Q: What does DFT (r2SCAN) give for the oxygen–silicon complex (O<sub>P</sub>–Si<sub>Ga</sub>) in zinc-blende gallium phosphide [F-43m, No. 216] (charge 0, Cs symmetry, local vibrational mode: the highest of 6, shared by the defect's Si and O)?
A: The harmonic ¹⁶O → ¹⁸O isotope shift for the defect O atom is -33.1 cm-1 and the isotopic shift Δν in the harmonic approximation (³⁰Si relative to ²⁸Si at the Si atom of the defect) is -9.9 cm-1.

Task: estimate the TASK result for an O vacancy near the interface of SiO<sub>2</sub> deposited on the polar faces of GaN (amorphous SiO<sub>2</sub> on GaN(0001) (Ga face), interface no. 1, 2.5 Å from the interface into the SiO<sub>2</sub>) (remark: one site in one model; shallow levels aren't counted; the defect moves or rebonds away from this site).
Answer: equilibrium charge state with E<sub>F</sub> = E<sub>VBM</sub> of GaN 2 e and stable defect charge state at E<sub>F</sub> = E<sub>C</sub> of GaN 0.00 e

Task: estimate the hybrid DFT (HSE06) result for S on O's site in alpha-quartz GeO2 [P3121] (charge +1, spin 1/2, about C1 symmetry, nucleus: O with 2 Ge at 1.74 to 1.75 Å, 2.98 Å from the atom with the most spin) (remark: a lower, rearranged state exists).
Answer: ¹⁷O isotropic hyperfine coupling constant -9.82 MHz, A<sub>dip</sub>(¹⁷O) (A∥ = A<sub>iso</sub> + 2A_dip) -4.67 MHz, ¹⁷O quadrupolar coupling constant C<sub>Q</sub> -7.41 MHz, EFG asymmetry (V<sub>xx</sub> − V<sub>yy</sub>)/V<sub>zz</sub> 0.52, net spin within the atom's Voronoi cell 0.028 electrons and l = 0 projected spin population in the atom's PAW sphere 0.001 electrons

Task: estimate the DFT (r2SCAN) result for substitutional iron (Fe_In) near the interface in an amorphous HfO<sub>2</sub>-on-In<sub>2</sub>O<sub>3</sub> stack, both layers amorphous (3.0 Å into the a-In<sub>2</sub>O<sub>3</sub> from interface 1) (remark: one site in one model; one charge is only metastable; the glass itself may hold the carrier).
Answer: Fermi level above the amorphous In<sub>2</sub>O<sub>3</sub> VBM at which charge states +1 and 0 have equal formation energy 1.21 eV

Task: estimate the BEEF-vdW on rev-vdW-DF2 geometries result for an ordered monolayer of the alcohol C18H38O (R-OH → RO* + ½ H2, R = octadecyl) on clean Co(0001) (remark: this kind of calculation missed its lab check).
Answer: surface coverage that minimizes the energy per molecule (out of 3.81, 4.76 and 5.44) 3.81 molecules/nm²

Q: What does PBEsol ΔSCF on r²SCAN+rVV10 geometries give for a Fe atom (in FeHO; bonded to O, and to 2 O of the surface) of the adsorbed product of the step O-Fe(C5H5)* + H2O → O-Fe(OH)* + CpH (earlier: FeCp2 binds at O-H and loses Cp as CpH) on α-cristobalite SiO<sub>2</sub>(101) surface with 4.9 single silanol groups per nm² (0.61 nm⁻² coverage) (remark: its lab check passed, but had no case like this; its calibration, in a metal, may not carry over; the product may have lower forms; less sure, as electrons probably drifted into a level that the hole pulls down; about the mean of a spin-split line; functionals disagree widely; less sure for a transition metal in a compound)?
A: The E<sub>B</sub>(Fe 2p3/2) (adsorbate-free surface E<sub>vac</sub> = 0, calibrated to one experimental line) is 715.23 eV.

Q: What does r²SCAN+rVV10 give for the etch step (*Si)(*SiF)2SiF + F2(g) → (*SiF)2SiF2 + *SiF (F2 breaking the Si-Si back bond) on F-terminated Si(110) (one F per surface Si atom) (supercell cross-section 1.25 nm²)?
A: The zero-point energy difference, product minus isolated reactants is 0.07 eV.

Q: What does DFT (r2SCAN) give for Zn migration by the interstitial mechanism in Mo2N [I41/amd]?
A: The QTAIM charge of Zn in the ground-state configuration is -0.45 e, the Zn magnetic moment in the lowest-energy configuration is 0 μ_B, the relaxation volume Ω<sub>rel</sub> of the lowest-energy state is 15.3 Å3, the nearest zinc-molybdenum separation in the lowest-energy state is 2.32 Å and the nearest zinc-nitrogen separation in the lowest-energy state is 2.87 Å.

Q: What does DFT (r2SCAN) give for an O atom (bonded to 3 Ga; 2.91 Å from the defect) at an O vacancy holding two H (charge 0; as two H on metals; the missing O was bonded to 3 Ga; nearest metals Ga at 1.8 Å, Ga at 2.1 Å, Ga at 2.2 Å, Ga at 3.1 Å and Zn at 3.4 Å) in amorphous Ga-Zn-O with Ga:Zn = 5:1 (remark: such values missed their lab check; a learned potential made the glass)?
A: The nuclear quadrupole coupling constant C_Q of ¹⁷O is 4.82 MHz and the electric-field-gradient (EFG) asymmetry η is 0.33.

Task: estimate the DFT (r2SCAN) result for a substitutional indium impurity at the aluminum site in α-aluminum oxide [R-3c, No. 167] (μ<sub>tot</sub>(q = +1) = 1 μB, μ<sub>tot</sub>(q = 0) = 0 μB) (remark: one charge would lose its carrier to a band; depends on the cell's size; such values missed their lab check).
Answer: accepting-mode phonon energy ħΩ for charge state +1, along the +1/0 configuration coordinate 47 meV, energy released on relaxing charge state 0 from the equilibrium geometry of charge state +1 to its own 0.47 eV, electron–phonon coupling strength (Huang–Rhys factor) in charge state 0, from the geometry of charge state +1 4.8, accepting-mode phonon energy ħΩ for charge state 0, along the +1/0 configuration coordinate 63 meV and PL band width W(0 K) for electron capture by the +1 state 0.52 eV

Q: What does DFT (PBEsol) give for the iron–vacancy complex (Fe<sub>Y</sub>–V<sub>Y</sub>) in C-type yttria (in the energetically most favorable arrangement on its migration route) (remark: a rival form or path lies close; the supercell may bias an open shell's anisotropy; not checked against measurements)?
A: The lowest principal value of the defect elastic dipole, q = -3, Fermi energy at the valence-band maximum (expansion positive) is -1.4 eV, the intermediate principal value of the force dipole tensor (elastic dipole, positive for dilation of the crystal) in the -3 charge state, E<sub>F</sub> at the valence band top is 2.9 eV and the largest eigenvalue of the defect force-dipole tensor at charge -3, with the Fermi level at the valence band edge (positive when the defect expands the lattice) is 10.9 eV.

Q: What does DFT (r2SCAN) give for N transport along the (20-21)/[1-210] symmetric tilt grain boundary in hexagonal close-packed Ru (remark: this method missed its lab check)?
A: The segregation energy from the Ru lattice interior, most stable bulk site as reference (negative = stable segregation) is -1.26 eV.